Simulation summary

GGA-PBEsol predicts that the band of the antisymmetric Si-O stretch of O bonded to Hf and two Si (the higher in wavenumber of 2 such; one mode per cell) at the reacting site after the step HfCl4 → HfCl3* + Cl* on bare α-quartz SiO2(0001), closed by siloxane bridges (1.4 nm² cell) (remark: not checked against measurements; the product may have lower forms) has an infrared intensity I⊥ (per cell, field perpendicular to the surface plane) of 26 km/mol.
GGA-PBEsol gives the band of the umbrella of CH3 bonded to Si (3 modes per cell) at the reacting site after the step Si-H* + SiMe3(NMe2) → Si-SiMe3* + HNMe2 on Si(111):H with one H on every atop site (in-plane cell area of 1.2 nm²) (remark: not checked against measurements; the product may have lower forms) an infrared intensity I⊥ (per cell, field perpendicular to the surface plane) of 3.4 km/mol.